Calculated properties

In-Zn-O in the amorphous phase (In:Zn at. ratio 1:3), Zn atom (bonded to 4 O at 1.97 to 2.09 Å), quenched structure 4, no defects by r2SCAN (remark: such values missed their lab check; a learned potential made the glass) => electric quadrupole interaction constant C_Q(⁶⁷Zn) 21.0 MHz, quadrupolar asymmetry 0.66
glassy InGaZnO4, Zn atom (neighbours O at 1.91, 1.96 and 2.02 Å; H at 1.76 Å; nearest metal Ga at 2.93 Å; 1.76 Å from the defect) at an O vacancy holding one H (charge +1; as H on metal; the missing O was bonded to 2 In, 1 Ga and 1 Zn; nearest metals In at 2.0 Å, Zn at 2.1 Å, Ga at 2.2 Å, In at 2.8 Å and Zn at 3.2 Å) by LAK on r2SCAN geometries (remark: such values missed their lab check; a learned potential made the glass) => electric quadrupole interaction constant C_Q(⁶⁷Zn) -21.4 MHz, quadrupolar asymmetry 0.76
In-Zn-O in the amorphous phase (In:Zn at. ratio 1:5), Zn atom (bonded to 4 O; 3.13 Å from the defect) at an O vacancy (charge +2; the missing O was bonded to 4 Zn; nearest metals Zn at 1.7 Å, Zn at 2.1 Å, Zn at 2.9 Å, Zn at 2.9 Å and Zn at 3.0 Å) by LAK on r2SCAN geometries (remark: such values missed their lab check; a learned potential made the glass) => electric quadrupole interaction constant C_Q(⁶⁷Zn) 20.5 MHz
amorphous oxide with a metal composition of In:Ga:Zn = 1:1:2, Zn atom (bonded to 4 O; 3.64 Å from the defect) at interstitial H (charge -1; as a hydroxyl; nearest metals Zn at 2.3 Å, In at 2.5 Å, In at 2.8 Å, Zn at 2.8 Å and Ga at 3.1 Å) by LAK on r2SCAN geometries (remark: such values missed their lab check; a learned potential made the glass; it may ionize in a larger cell; metals trap two of the electrons, and in HSE06 such forms are almost never as stable as charge +1; includes a lasting rearrangement of the glass) => electric quadrupole interaction constant C_Q(⁶⁷Zn) 13.4 MHz
In-Zn-O in the amorphous phase (In:Zn at. ratio 1:1), Zn atom (bonded to 5 O; 2.74 Å from the defect) at interstitial H (charge -1; as H on metal; nearest metals In at 1.8 Å, Zn at 2.3 Å, Zn at 2.6 Å, Zn at 2.7 Å and In at 3.2 Å) by HSE06 on r2SCAN geometries (remark: such values missed their lab check; a learned potential made the glass; usually not the lowest form at this charge) => electric quadrupole interaction constant C_Q(⁶⁷Zn) 21.4 MHz
amorphous oxide with a metal composition of In:Ga:Zn = 1:2:1, Zn atom (bonded to 4 O at 1.91 to 2.10 Å), quenched structure 4, no defects by HSE06 on r2SCAN geometries (remark: such values missed their lab check; a learned potential made the glass) => electric quadrupole interaction constant C_Q(⁶⁷Zn) -27.7 MHz
amorphous In-Ga-Zn oxide (In:Ga:Zn = 5:1:6), Zn atom (bonded to 4 O and 1 H; to 5 O without the defect; 1.87 Å from the defect) at interstitial H (charge -1; as H on metal; nearest metals In at 1.9 Å, Zn at 1.9 Å, Zn at 2.4 Å, In at 2.5 Å and Ga at 3.2 Å) by LAK on r2SCAN geometries (remark: such values missed their lab check; a learned potential made the glass; usually not the lowest form at this charge) => electric quadrupole interaction constant C_Q(⁶⁷Zn) -21.5 MHz
amorphous oxide with a metal composition of In:Ga:Zn = 1:3:6, Zn atom (bonded to 4 O; 3.94 Å from the defect) at interstitial H (charge +1; as a hydroxyl; nearest metals Zn at 2.4 Å, Zn at 2.5 Å, Zn at 2.5 Å, Zn at 2.6 Å and Ga at 2.8 Å) by r2SCAN (remark: such values missed their lab check; a learned potential made the glass) => electric quadrupole interaction constant C_Q(⁶⁷Zn) 14.8 MHz, quadrupolar asymmetry 0.76
amorphous oxide with a metal composition of In:Ga:Zn = 2:1:2, Zn atom (bonded to 4 O at 1.95 to 1.99 Å), quenched structure 2, no defects by r2SCAN with semicore states (remark: such values missed their lab check; a learned potential made the glass) => electric quadrupole interaction constant C_Q(⁶⁷Zn) 15.1 MHz
amorphous oxide with a metal composition of In:Ga:Zn = 2:2:1, Zn atom (with a share of the trapped electrons; neighbours O at 1.98, 1.98 and 2.01 Å; nearest metal In at 2.62 Å; 5.42 Å from the defect) at interstitial H (charge -1; as a hydroxyl; nearest metals In at 2.6 Å, In at 2.8 Å, In at 2.9 Å, Ga at 3.0 Å and In at 3.1 Å) by HSE06 on r2SCAN geometries (remark: such values missed their lab check; a learned potential made the glass; the structure isn't a minimum in HSE06; metals trap two of the electrons, and in HSE06 such forms are almost never as stable as charge +1; includes a lasting rearrangement of the glass) => electric quadrupole interaction constant C_Q(⁶⁷Zn) 7.1 MHz, quadrupolar asymmetry 0.78
Ga-Zn-O in the amorphous phase (Ga:Zn at. ratio 1:1), Zn atom (bonded to 4 O at 1.95 to 2.08 Å) (the lower in coupling of 2 such), quenched structure 2, no defects by r2SCAN (remark: such values missed their lab check; a learned potential made the glass; the sign means little, as η is near 1) => electric quadrupole interaction constant C_Q(⁶⁷Zn) -21.9 MHz, quadrupolar asymmetry 0.97
In-Zn-O in the amorphous phase (In:Zn at. ratio 2:1), Zn atom (bonded to 4 O; 2.29 Å from the defect) at interstitial H (charge +1; as a hydroxyl; nearest metals Zn at 2.3 Å, In at 2.6 Å, In at 2.7 Å, In at 2.8 Å and In at 2.8 Å) by HSE06 on r2SCAN geometries (remark: such values missed their lab check; a learned potential made the glass) => electric quadrupole interaction constant C_Q(⁶⁷Zn) -21.3 MHz
amorphous oxide with a metal composition of In:Ga:Zn = 2:1:1, Zn atom (bonded to 4 O; 2.60 Å from the defect) at an O vacancy holding one H (charge +1; as H on metal; the missing O was bonded to 3 In and 1 Zn; nearest metals In at 1.9 Å, In at 2.5 Å, Zn at 2.6 Å, In at 2.7 Å and In at 3.3 Å) by HSE06 on r2SCAN geometries (remark: such values missed their lab check; a learned potential made the glass; includes a lasting rearrangement of the glass) => electric quadrupole interaction constant C_Q(⁶⁷Zn) -30.2 MHz